- Ga4Al2NP5 in P3m1, neutral Ga interstitial, 36-atom cell: PBEsol (remark: doubtful: a reported test of magnetic order or of stability may not show what is said of it) maximum atomic displacement in the host lattice 1.639 Å
- hexagonal Y2LuScO6 in P-6m2, #187, neutral interstitial Y (Y_i), 30 atoms per supercell: r²SCAN maximum atomic displacement in the host lattice 0.488 Å
- tetragonal Hf4AuS8 in I-4m2, #119, neutral interstitial Au (Au_i), 26 atoms per supercell: r²SCAN maximum atomic displacement in the host lattice 0.073 Å
- trigonal Cd3ZnS2Te2 in P3m1, #156, neutral Zn vacancy (V_Zn), 32 atoms per supercell: r²SCAN maximum atomic displacement in the host lattice 0.125 Å
- trigonal InAl5PAs5 in P3m1, #156, neutral interstitial As (As_i), 48 atoms per supercell: r²SCAN maximum atomic displacement in the host lattice 1.532 Å
- hexagonal La3CoGaS7 in P6_3, #173, neutral interstitial Cu atom (Cu_i), 24 atoms per supercell: HSE06 maximum atomic displacement in the host lattice 0.381 Å
- triclinic RhAgP2O8 in P-1, #2, neutral interstitial P (P_i), 36 atoms per supercell: r²SCAN maximum atomic displacement in the host lattice 1.024 Å
- tetragonal Pd7GaAs2 in I4/mmm, #139, neutral interstitial Pd (Pd_i), 30 atoms per supercell: r²SCAN (remark: doubtful: a reported test of magnetic order or of stability may not show what is said of it) maximum atomic displacement in the host lattice 1.854 Å